{"compound": "La-doped tetragonal HfO2 (P42/nmc, 6.25% cation substitution, 1.56% of O sites vacant for charge compensation) with dopants sequentially filling adjacent cation planes perpendicular to the b axis of the polar phase", "system": "variable-cell relaxation to zero stress, Hf30La2O63 supercell", "method": "DFT (PBEsol)", "remark": "the same calculation in r2SCAN+rVV10 missed its lab check; the tetragonal cell is distorted, and is tetragonal only on average", "energy relative to the polar Pca21 phase [meV per formula unit]": 25.7}
{"compound": "gaseous Zn(OMe)", "system": "name: methoxozinc", "method": "binary-encounter-Bethe (BEB) theory on G0W0 levels//ωB97X-D3(BJ)", "remark": "not checked against measurements", "electron energy at the peak of the ionization cross section [eV]": 86}